r2SCAN on r2SCAN+rVV10 geometries predicts that intact adsorbed BMe3 on amorphous HfO2 with 6.7 OH per nm² (coverage 0.84 per nm²) (remark: one small patch, and a learned potential made the glass) has an adsorbate-induced vacuum level shift relative to the adsorbate-free surface of 0.66 eV.
r2SCAN on r2SCAN+rVV10 geometries predicts that intact adsorbed Me2NNH2 on α-cristobalite SiO2(101) with 4.9 single silanols per nm² (coverage 0.61 per nm²) has an adsorbate-induced vacuum level shift relative to the adsorbate-free surface of -0.84 eV.